LuAlTeO6 (P312, no. 149) was studied in HSE, where its net moment equals 0.00 μB per atom. Within r2SCANh, CuB6S3 (F4_132, no. 210) is found to have a net moment of 0.00 μB per atom. K2FeAuCl6 (P2_1/c, no. 14) was studied in r2SCAN+rVV10, where its net moment equals 0.00 μB per atom. Within r²SCAN, TbHO (Pnma, no. 62) (remark: 4f moments left out) is found to have a net moment of 0.00 μB per atom. MnAs (Fm-3m) was studied in HSE, where its net moment equals 2.00 μB per atom. In the lab, MnAs (phase not stated) shows a saturation moment per atom of 1.7 μB (extrapolated to 50 at.% As and 0 K). niobium diboride (P6_3/mmc, no. 194) was studied in r²SCAN, where its net moment equals 0.24 μB per atom. CsZn4Sb3 (P4/mmm, no. 123) was studied in r2SCAN+rVV10, where its net moment equals 0.00 μB per atom. Within r²SCAN, Mn2Cu3Be3 (I4/mmm, no. 139) is found to have a net moment of 0.00 μB per atom. Within r²SCAN, TaMnB4 (P6/mmm, no. 191) is found to have a net moment of 0.48 μB per atom. Within r²SCAN, BiHgF6 (Fm-3m, no. 225) is found to have a net moment of 0.00 μB per atom. Rb2MnCl4F2 (I4/mmm, no. 139) was studied in r2SCAN+rVV10, where its net moment equals 0.00 μB per atom. ScNiAl4 (Cmcm, no. 63) was studied in GGA-PBE, where its net moment equals 0.00 μB per atom. Within HSE06+D3, sodium bismuth disulfide (C2/c, no. 15) is found to have a net moment of 0.00 μB per atom. RhCuGe (Pnma, no. 62) was studied in r²SCAN, where its net moment equals 0.00 μB per atom. Sc2NiC2 (Cmcm, no. 63) was studied in r²SCAN, where its net moment equals 0.00 μB per atom. Li2EuSn (Fm-3m) was studied in r2SCAN+rVV10, where its net moment equals 1.75 μB per atom. Y2PS (R-3m) was studied in r²SCAN, where its net moment equals 0.00 μB per atom. CsTlMo2F6 (C2, no. 5) was studied in r2SCAN+U, where its net moment equals 0.00 μB per atom. Within r2SCAN+rVV10, Y2CBr2 (P-3m1, no. 164) is found to have a net moment of 0.00 μB per atom. Within r2SCAN+U, Na2NiMn4Cl13 (C2/m, no. 12) (remark: the magnetic order is undecided) is found to have a net moment of 1.05 μB per atom. RbTlF3 (Fm-3m) was studied in r²SCAN, where its net moment equals 0.00 μB per atom. IrSn (Pm-3m, no. 221) was studied in GGA-PBE, where its net moment equals 0.00 μB per atom. Within r2SCAN+U, Cs2FeAuF6 (I4/mmm, no. 139) is found to have a net moment of 0.00 μB per atom. KCr2O4 (P21/m) was studied in r2SCAN+U (remark: the magnetic order is undecided), where its net moment equals 0.71 μB per atom. Al3MoO6 (Pna2_1, no. 33) was studied in r2SCAN+U, where its net moment equals 0.00 μB per atom. Within r2SCAN+rVV10, CONBr (Cmc2_1, no. 36) is found to have a net moment of 0.00 μB per atom. Within GGA-PBE, Sn2SiO6 (P4_2/mnm, no. 136) is found to have a net moment of 0.00 μB per atom. Within GGA-PBE, GdScCu4 (Pmma, no. 51) is found to have a net moment of 0.00 μB per atom. Within r2SCAN+U, Ga3MoO6 (Cm, no. 8) is found to have a net moment of 0.00 μB per atom. HoBi2O4I (P4/mmm, no. 123) was studied in GGA-PBE (remark: 4f moments left out), where its net moment equals 0.00 μB per atom. CsPbAs (R3m) was studied in r2SCAN+rVV10, where its net moment equals 0.00 μB per atom. Within r²SCAN, TaNS (P4/nmm, no. 129) is found to have a net moment of 0.00 μB per atom.